Q: What does DFT (PBEsol) give for a neutral Rh monovacancy in In2IrRh [P4/mmm] (32-atom supercell)?
A: The density of states within about 0.4 eV of the Fermi energy is 0.412 states/eV per atom.

Task: estimate the DFT (r2SCAN) result for C2Cr3Nb2 [C2/m].
Answer: density of states within about 0.4 eV of the Fermi energy 0.600 states/eV per atom, modulus of rigidity (Hill average) 142.6 GPa, Young's modulus (Voigt–Reuss–Hill average) 367.1 GPa, Poisson's ratio (Hill) 0.287, longitudinal wave velocity of the polycrystalline aggregate 7.775 km s⁻¹ and speed of sound (shear waves, polycrystal) 4.246 km s⁻¹